Simulation summary

compound	space group	system	method	remark	result	observed
Ba4O3	P-43m	O vacancy	DD-RSH-CAM	-	transition level above valence band (0/-1) 0.29 eV; transition level below conduction band (0/-1) 0.14 eV	-
LiPb2SbTe4	P2/m, monoclinic	-	r²SCAN+rVV10	-	field gradient Vzz (Li) 0.01 ×10²¹ V/m²; quadrupole coupling size (Li) 0.0093 MHz; highest NQR line (Li) 0.0047 MHz	-
Mo2Rh9Ir	P-1, triclinic	-	r2SCAN	-	quadrupole coupling size (Ir) 48.7 MHz; highest NQR line (Ir) 24.5 MHz	-
monolayer BiOCl on NbSe2	-	-	r²SCAN+rVV10 with HSE06 band edges	this method failed a lab check: a barrier's change between two contacts, against spectra	electron barrier 0.959 eV	-
junction between AlAs and AlSb0.25P0.75 on a (001) GaAs substrate	-	-	HSE06 with spin–orbit coupling	the electron barrier from the first layer into the second and hole barrier from the first layer into the second missed their lab checks	electron barrier from the first layer into the second -0.192 eV	-
NaNbS2	P63/mmc	holes	HSE06 with spin–orbit coupling	-	highest power factor over relaxation time (600 K) 23 ×10¹⁰ W/(m K² s)	-
zirconium tungstate	P213, cubic	W antisite on the Zr site, Δμ at the growth limit of lowest defect ΔHf	r²SCAN with HSE06 band edges	further charges may be stable	formation energy with Fermi level in mid gap 0.04 eV	-
Rb3Pu2HfTe6	C2/m, monoclinic	-	HSE06	-	theoretical band gap 0.2 eV	-
4H-SiC channel with an a-Al0.7Si0.3N1.1 dielectric	-	-	r2SCAN	a learned potential made the glass	insulator density 2.950 g/cm³; insulator's optical permittivity 4.165	-
HP-KB3O5	C2/c	electrons	HSE06 with spin–orbit coupling	-	Seebeck coefficient at 900 K (doping 1e+21 per cm³) -55 μV/K	-
ErPtAl	Pnma, orthorhombic	-	r2SCAN	-	field gradient Vzz (Pt) 33.5 ×10²¹ V/m²; field gradient's asymmetry (Pt) 0.53	-
YNb3S6	P63/mcm	-	r²SCAN with spin–orbit coupling	The undoped crystal's own electrons and holes change the coefficient by 10 μV/K or more up to 10¹⁸ per cm³ at 600 K and up to 10¹⁹ at 900 K, and the second set's often at heavier doping and lower temperature too. Those values hang on the gap, and on giving electrons and holes the same relaxation time. r2SCAN usually makes a gap too narrow. HSE06 gives these bands a gap of 0.85 eV	undoped Seebeck coefficient (300 K) -38 μV/K; undoped Seebeck coefficient (600 K) -36 μV/K; undoped Seebeck coefficient (900 K) -29 μV/K	-
Co(CO3)(O2)	P1	-	r²SCAN+U+rVV10 shifted to the HSE06 gap	-	onset of direct absorption at 1 per μm 3.16 eV; theoretical onset above band gap 0.07 eV; onset of direct absorption at 10 per μm 3.21 eV; direct absorption at 589 nm 0.00 per μm; efficiency of an ideal solar cell 0.5 μm thick by direct absorption 3.0 %	-
Fm-3m ZrC(100) on R3m GeTe(11-20)	-	-	r²SCAN+rVV10 with HSE06 band edges	this method failed a lab check: a barrier's change between two metals on one substrate	hole barrier -0.16 eV	-
monolayer Bi2Se3 on AuAl2(111)	-	-	r²SCAN+rVV10 with HSE06 band edges	this method failed a lab check: a barrier's change between two contacts, against spectra	electron barrier -1.138 eV	-
WTe2/PbI2 van der Waals heterostructure	-	-	HSE06 with a spin-orbit shift	-	theoretical lower sheet's gap 2.450 eV; theoretical upper sheet's gap 1.139 eV	-
Ca2Pd2Pt	Immm	-	r2SCAN	-	field gradient Vzz (Pt) 19.1 ×10²¹ V/m²; field gradient's asymmetry (Pt) 0.49	-
La2YAu2Zn2Si4	Immm, orthorhombic	-	r2SCAN	-	field gradient Vzz (Au) -11.9 ×10²¹ V/m²; field gradient's asymmetry (Au) 0.32; quadrupole coupling size (Au) 157 MHz; highest NQR line (Au) 79.7 MHz	-
Au(HF2)F4	C2, monoclinic	gold-197 Mössbauer spectra	r²SCAN+rVV10	-	quadrupole splitting (Au) -2.37 mm/s; field gradient Vzz (Au) -22.2 ×10²¹ V/m²; field gradient's asymmetry (Au) 0.16	-
Cs3(B12H12)Br	R-3m	at 300 K	r2SCAN	-	median free path (heat carriers) 12 nm; median speed (heat carriers) 1.4 km/s; median lifetime (heat carriers) 8.5 ps	-
MgAgIn14	P4/mmm, tetragonal	-	r2SCAN	-	energy above hull 40 meV/atom	-
Sr2ScSbO6	P21/c	W on Sb's site	r²SCAN with HSE06 band edges	further charges may be stable	transition level above valence band (+1/0) 4.13 eV; transition level below conduction band (+1/0) 1.58 eV	-
La3CuGeSe7	P63, hexagonal	geometry from r2SCAN plus rVV10 nonlocal correlation	G0W0@r²SCAN, plus r²SCAN's shift by spin-orbit coupling	-	theoretical band gap 2.3 eV	band gap = 2.0 eV (hexagonal, approximate value)
Zr(SeO3)2	P21/c	at 300 K	r2SCAN	-	frequency below which heat is carried in 100 nm grains (50%) 58 cm-1; frequency below which heat is carried in 100 nm grains (90%) 291 cm-1	-